* Zr3ScAu4 in I4mm: revTPSS (remark: doubtful: it includes the strain energy of another functional's geometry) formation energy from the elements -0.6 eV per atom
* trigonal SnSi2Ge3 in P3m1: r²SCAN formation energy from the elements 0.1 eV per atom
* tetragonal La6Pb3O2 in I4/mmm: TM formation energy from the elements -1.5 eV per atom
* tetragonal NbZn2Al in P4/mmm: optB88-vdW (remark: doubtful: it includes the strain energy of another functional's geometry) formation energy from the elements -0.3 eV per atom
* Li2In2STe3 in C2: r²SCAN formation energy from the elements -0.9 eV per atom
* orthorhombic AgZnIn2 in Amm2: r²SCAN formation energy from the elements 0.0 eV per atom
* hexagonal Li5Ni in P-62m: HSE formation energy from the elements 0.1 eV per atom
* SrSnN2 in I-42d: r²SCAN formation energy from the elements -0.5 eV per atom